Calculated properties

## MgHg3Te4 [I-42m]
DFT-PBEsol results
compression modulus: 40 GPa